compound & theory & formation energy [eV/atom] & experiment \\
\hline
alpha-zirconium sulfate & r²SCAN & -2.04 & formation enthalpy -2217.1 kJ/mol (298 K) \\